With r²SCAN+rVV10, we obtain for cubic GaSb(110) covered by α-W(110) (remark: this method failed a lab check: work of separation) a W_sep of 2.42 J/m². With r²SCAN+rVV10, we obtain for rhombohedral Bi2Te3(0001) covered by cubic SrTiO3(110) a W_sep of 0.31 J/m², a shortest nearest-neighbor distance across the interface of 3.21 angstrom and a potential step due to the interface dipole of 0.09 eV.